{"formula": "hydroxylated α-Al2O3(0001), with 15.3 bridging OH per nm²", "case": "F atom (bonded to Al; accepting 2 H bonds from O) of intact adsorbed AlMe2F, coverage 0.73 per nm²", "xc": "HSE06 ΔSCF on r²SCAN+rVV10 geometries", "remark": "its lab check passed, but had no case like this", "F 1s XPS binding energy referred to the vacuum level of the surface before adsorption and calibrated to a single measured peak [eV]": 689.24}
{"formula": "Ni5P2", "sg": "P63cm", "xc": "optB88-vdW//rev-vdW-DF2", "remark": "not checked against measurements; has imaginary modes", "ΔG_f(200 °C) in the harmonic approximation, relative to solid Ni and black P [eV/atom]": -0.414, "ΔG_f(300 °C) in the harmonic approximation, relative to solid Ni and black P [eV/atom]": -0.416, "ΔG_f(400 °C) in the harmonic approximation, relative to solid Ni and black P [eV/atom]": -0.419}
{"formula": "NH2/NH-terminated amorphous Si3N4 (4.3 NH2/nm², 4.3 NH/nm²)", "case": "reaction Mo(C6H6)2 → Mo(C6H6)* + C6H6, 1.16 nm² cell", "xc": "r²SCAN+rVV10", "remark": "this method missed its lab check on barriers; a lower path may exist; its edge-sharing tetrahedra may be unusually reactive; one patch of a glass that a learned potential made; the saddle may be that of another motion; the slab has a lower form", "reaction barrier from the adsorbed state [eV]": 2.09}
{"formula": "wurtzite zinc oxide", "case": "Pt on the Zn site, charge +2, spin 1, about C3v symmetry, nucleus: Pt with 5 O at 2.00 to 2.03 Å, part of the defect and with the most spin", "xc": "PBEsol on HSE06 geometries", "remark": "the ground state is unsure", "Voronoi spin population of the atom [electrons]": 0.938}
{"formula": "Ru(0001), with a full layer of H in fcc hollows", "case": "O atom (in C3H2CoNO4; bonded to C; one of 3 alike) of reacted Co(CO)3(NO) (turned into C3HCoNO4 (with H from the slab, on H and Ru)), coverage 0.99 per nm²", "xc": "r²SCAN ΔSCF on r²SCAN+rVV10 geometries", "remark": "its lab check passed, but had no case like this; other products may be lower; a charge-transfer final state, so the main line may lie higher", "Fermi-referenced O 1s XPS binding energy calibrated to a single measured peak [eV]": 533.15}
{"formula": "ZrO2 (amorphous)", "case": "reaction Zr-O + NH3 → Zr-NH2 + H-O of one molecule with one Zr-O bond, at one 2.02 Å bond picked as typical, with the attacked Zr bonded to 7 O, and the leaving O to 3 Zr at angles of 107° and 145° to the bond", "xc": "r²SCAN+rVV10", "remark": "this method missed its lab check on reaction energies; a learned potential made the glass; other bonds change too; the search is unsure in glasses with a metal; the attacked bond doesn't fully break", "reaction free energy (25 °C, 1 bar of each gas) [eV]": 2.34, "reaction free energy (400 °C, 1 bar of each gas) [eV]": 3.02, "reaction free energy (900 °C, 1 bar of each gas) [eV]": 3.89}
{"formula": "CH2C(OH)CHCO adsorbed on Ni(111)", "xc": "rev-vdW-DF2", "remark": "this method missed its lab check on binding energies", "harmonic free energy of adsorption at 10 Pa and 200 °C [eV]": -1.01, "harmonic free energy of adsorption at 10 Pa and 300 °C [eV]": -0.71, "harmonic free energy of adsorption at 10 Pa and 400 °C [eV]": -0.41}
{"formula": "the Al-terminated θ-CuAl2(110) / L12 Al3Sc(111) junction", "case": "listed from the bottom up, matched at 4:3 surface cells, strained by up to 2.1%, close-packed rows parallel", "xc": "PBEsol + Landauer transport", "remark": "the same calculation in r2SCAN missed its lab check on sharp joins of pure metals; an idealized interface", "area-specific resistance [fΩ m²]": 1.67, "mean probability of reflection for electrons arriving from the underlying CuAl2 [%]": 65.5, "R̄ for electrons incident from the upper Al3Sc [%]": 41.8, "conductance per area from the Landauer formula [×10¹⁵ S/m²]": 0.3221}
{"formula": "CH3NH2 adsorbed on Si-terminated PtSi(011) (axes b < a < c)", "xc": "detailed balance with unit sticking on r²SCAN+rVV10//rev-vdW-DF2", "remark": "the same calculation in rev-vdW-DF2 missed its lab check on binding energies", "desorption rate constant at 200 °C, log10(k/s⁻¹)": -0.9, "desorption rate constant at 300 °C, log10(k/s⁻¹)": 2.1, "desorption rate constant at 400 °C, log10(k/s⁻¹)": 4.2}
{"formula": "SiH2Cl2* ⟶ SiHCl2* + H* dissociation on the mixed Ru/Si-terminated (110) facet of RuSi (CsCl type)", "xc": "RPBE//rev-vdW-DF2", "remark": "it probably has a faster way to split", "activation energy (E_a) relative to the adsorbed reactant state [eV]": 0.33, "E_TS relative to the gas-phase reactant [eV]": -0.46}
{"formula": "t-HfO2 (101) slab in vacuum (P42/nmc, 5 cation layers)", "case": "indexed on a 3.6 × 3.6 × 5.2 Å cell, with 4 H2O taken up on each face per 45 Å² cell", "xc": "PBEsol on r²SCAN+rVV10 geometries", "remark": "not checked against measurements", "parent bulk phase energy with the monoclinic (P21/c) bulk set to zero [meV per cation]": 134.8}
{"formula": "Pt(MeCp)Me3 adsorbed on TiN(111), with a full layer of O in the places of the next N", "case": "coverage 1.08 per nm², intact", "xc": "vdW-DF2", "remark": "an idealized termination; a bond of the surface opens", "minimum Pt-Ti distance between adsorbate Pt and surface Ti [Å]": 2.89}
{"formula": "amorphous Si40C44H60 (SiC:H, [H] = 42 at.%)", "case": "one CH4 molecule, at one cell's lowest site, centred 2.24 Å from the nearest atom of the undisturbed glass, closest contact H to H 2.03 Å", "xc": "r²SCAN on r²SCAN+rVV10 geometries", "remark": "not checked against measurements; the glass is a bond-switching model", "dissolution energy (referenced to the free gas, negative if favorable) [eV]": 0.45}
{"formula": "gaseous MoHF4", "xc": "PBE0-D3(BJ)", "magnitude of the dipole moment [D]": 0.35, "energy of the highest-lying occupied molecular orbital [eV]": -7.91, "calculated HOMO-LUMO separation [eV]": 3.72, "ZPVE [kJ mol⁻¹]": 42.7, "S°_298 [J/(mol K)]": 340, "harmonic wavenumber of the strongest infrared band [cm⁻¹]": 690}
{"formula": "clean W(110) surface versus an a-SiO2 surface with 4.1 OH groups per nm²", "case": "initial uptake of triethylaluminium after the inhibitor aniline (100 Pa; a full layer wherever it stays), precursor at 10 Pa", "xc": "transition-state theory on optB88-vdW//r²SCAN+rVV10 (no better than guessing on published processes)", "remark": "r2SCAN+rVV10 missed its lab check on sticking probabilities; first steps on ideal surfaces, not a film's selectivity; one patch of a glass that a learned potential made; the limits are for a further step that takes 1 s or no time; the slab has a lower form; this approach missed its lab check on selectivity; uptake on W(110) may be too high", "lower bound on the uptake rate on W(110) relative to that on SiO2 at 350 °C, as log10": -1.5, "upper bound of log_10(r_W(110)/r_SiO2), r = uptake rate, at 350 °C": 0.0}
{"formula": "(0001) surface of wurtzite CoO bearing 5.7 bridging OH groups per square nanometre, representing cobalt native oxide", "case": "reaction C6H6N* + H2O → aniline + OH* at a full inhibitor layer of aniline (bound by aniline + OH* → C6H6N* + H2O; 3.6 per nm²), 1.40 nm² cell, gas at 10 Pa", "xc": "transition-state theory on optB88-vdW//r²SCAN+rVV10", "remark": "r2SCAN+rVV10 missed its lab check on layers' densities and losses; includes a rearrangement of the surface; this method nearly closes the oxide's gap", "Arrhenius activation energy of the reaction from the adsorbed state at 250 °C [eV]": 0.15, "log10 of the rate constant from the adsorbed state in s⁻¹ at 250 °C": 11.6}
{"formula": "the gas-phase dissociative electron attachment e⁻ + BCl(PH3) → B(PH3) + Cl⁻", "xc": "r²SCAN-D4//ωB97X-D3(BJ)", "remark": "not checked against measurements; a ground state's spin is unsure; the neutral has a lower form", "0 K thermochemical threshold energy [eV]": 1.03}
{"formula": "BPSG (Si28B6P4O75 model, Si:B:P = 14:3:2)", "case": "reaction P-O + H2 → P-H + H-O of one molecule with one P-O bond, at one 1.58 Å bond picked for a low transition state, with the attacked P bonded to 4 O, and the leaving O to 1 P and 1 Si at an angle of 122° to the bond", "xc": "r²SCAN+rVV10", "remark": "this method missed its lab check on reaction energies; the glass is a bond-switching model; includes a settling of the glass itself", "reaction free energy (25 °C, 1 bar of each gas) [eV]": 0.60, "reaction free energy (400 °C, 1 bar of each gas) [eV]": 1.09, "reaction free energy (900 °C, 1 bar of each gas) [eV]": 1.75}
{"formula": "intermediate (INT) along the aqueous-phase pathway for Ge–Si bond breaking by F⁻ in the Ge(SiH3)3-SiH3 cluster model of SiGe", "case": "3 further explicit waters, etchant at 1 mol/L, direct path with no adduct; at this point: with the bond broken and a new group on the center", "xc": "ωB97M-V/SMD//B3LYP-D4", "Wiberg index of the scissile Ge–Si bond to the leaving group": 0.06, "intrinsic atomic orbital partial charge on the central germanium atom [e]": 0.30, "IAO atomic charge on the departing Si atom [e]": -0.23, "Ge–F Wiberg index for the newly created bond": 0.48}
{"formula": "free pair of neutral iron and hafnium atoms", "case": "lowest electronic state found, head-on collision, by centre-of-mass energy", "xc": "scalar-relativistic Hartree-Fock", "remark": "not checked against measurements; lacks spin-orbit coupling, which matters here", "classical turning point at 10 eV [Å]": 1.610, "classical turning point at 30 eV [Å]": 1.304, "classical turning point at 100 eV [Å]": 1.046}
{"formula": "reaction TaO(NH2)2(g) → TaO(NH2)(g) + NH2(g)", "xc": "ωB97M-V//ωB97X-D3(BJ)", "remark": "not checked against measurements; spin-contaminated", "bond dissociation energy at 0 K [eV]": 4.61}
{"formula": "dinickel silicide", "sg": "Pnma", "case": "Si vacancy", "xc": "PBEsol + dilute-defect thermodynamics", "remark": "the same calculation in r2SCAN missed its lab check on diffusion in compounds", "effective defect formation energy E_f,eff from the local Arrhenius slope of concentration at 300 °C, stoichiometric compound [eV]": 1.13, "effective formation energy at 300 °C with 0.2 at.% excess Ni [eV]": 0.52, "effective formation energy at 300 °C with 0.2 at.% excess Si [eV]": 2.73}
{"formula": "Mn at the Σ17 (410)[001] symmetric tilt grain boundary in fcc Cu", "case": "substituting for Cu, 1.26 solute atoms per nm²", "xc": "PBEsol + Landauer transport", "remark": "the same calculation in r2SCAN missed its lab check on pure metals' clean boundaries; the functionals differ widely on the added resistance; what a magnetic solute adds depends strongly on the functional; may not be converged", "excess specific resistance relative to the clean boundary [fΩ m²]": 0.032, "area-specific resistance [fΩ m²]": 0.160, "average electron reflection coefficient [%]": 15.4, "conductance per area from the Landauer formula [×10¹⁵ S/m²]": 0.9626}
{"formula": "clean (110) surface of RuAl", "case": "O atom (bonded to C, and to Al and Ru of the surface) of intact adsorbed hexafluoroacetylacetone (enol), coverage 1.00 per nm²", "xc": "r²SCAN ΔSCF on r²SCAN+rVV10 geometries", "remark": "its lab check passed, but had no case like this", "Fermi-referenced O 1s XPS binding energy calibrated to a single measured peak [eV]": 531.52}
{"formula": "individual Pt atom on a free-standing 1H-MoSe2 monolayer in which O occupies one Se site of the upper Se plane", "xc": "RPBE on r²SCAN+rVV10 geometries", "remark": "not checked against measurements", "activation energy for passing through the sheet from above, starting from the landing site [eV]": 2.40, "bottom-to-top penetration barrier (E_b) from the as-landed adsorbed state [eV]": 2.69}
{"formula": "gas-phase dissociation BMe2(NMe2) → BMe(NMe2) + CH3", "xc": "CCSD(T)//ωB97X-D3(BJ)", "remark": "not checked against measurements", "bond dissociation energy at 0 K [eV]": 4.32}
{"formula": "P/IrSi(011), Si-terminated, axes b < a < c", "case": "1.57 nm² cell", "xc": "RPBE//rev-vdW-DF2", "remark": "not checked against measurements", "adsorbate formation energy averaged over the layer, 0.6 nm⁻², with chemical potentials set by PH3(g) and H2(g) [eV]": -0.49, "adsorbate formation energy averaged over the layer, 5.1 nm⁻², with chemical potentials set by PH3(g) and H2(g) [eV]": -0.52, "adsorbate formation energy averaged over the layer, 7.6 nm⁻², with chemical potentials set by PH3(g) and H2(g) [eV]": -0.52, "adsorbate formation energy averaged over the layer, 10.2 nm⁻², with chemical potentials set by PH3(g) and H2(g) [eV]": -0.53, "adsorbate formation energy averaged over the layer, 10.8 nm⁻², with chemical potentials set by PH3(g) and H2(g) [eV]": -0.48, "adsorbate formation energy averaged over the layer, 15.3 nm⁻², with chemical potentials set by PH3(g) and H2(g) [eV]": -0.22}
{"formula": "α-quartz SiO2", "sg": "P3221", "case": "P on O's site, charge +1, spin 1, about C1 symmetry, nucleus: O with 2 Si at 1.59 to 1.62 Å, 3.09 Å from the atom with the most spin", "xc": "PBEsol on HSE06 geometries", "remark": "the ground state is unsure", "¹⁷O Fermi contact term [MHz]": -2.42, "A_dip(¹⁷O) (A∥ = A_iso + 2A_dip) [MHz]": -3.25, "¹⁷O quadrupolar coupling constant C_Q [MHz]": -5.01, "Voronoi spin population of the atom [electrons]": 0.045}
{"formula": "Al7BN8", "sg": "Cm", "case": "Ti on the B site, an ordered alloy", "xc": "HSE06 hybrid DFT", "remark": "this method missed its lab check", "max. stable charge state q [e]": 1, "lowest stable defect charge state [e]": -1}
{"formula": "substitutional Cl on the O site in amorphous In-Ga-O (In:Ga = 1:1)", "case": "at an O site originally bonded to Ga at 1.83 Å, In at 2.09 Å, In at 2.10 Å, Fermi level at the conduction band minimum, against ½Cl2 and ½O2", "xc": "HSE06 (relaxed in HSE06)", "remark": "a learned potential made the glass; not checked against measurements; one site in one model; the ion has left its site, so it's more like an interstitial near a neutral vacancy", "E_form, charge state -1 [eV]": 2.95}
{"formula": "gold", "sg": "Fm-3m", "case": "unsupported Ø 0.47 nm nanowire with [100] axial orientation, made, 4 atoms per repeat, 300 K, current along the wire", "xc": "RPBE on rescaled r²SCAN geometries", "remark": "not checked against measurements", "ballistic conductance G_b [G₀]": 3.00, "ballistic conductance per unit cross-sectional area [×10¹⁵ S/m²]": 1.32, "ballistic G/A as a fraction of the bulk value": 1.57, "bulk-normalized conductivity (CRTA, same τ as bulk)": 0.990}
{"formula": "gas-phase dissociation SiEt(OMe)3 → SiEt(OMe)2 + OCH3", "xc": "r²SCAN-D4//ωB97X-D3(BJ)", "remark": "not checked against measurements", "bond dissociation energy at 0 K [eV]": 4.88}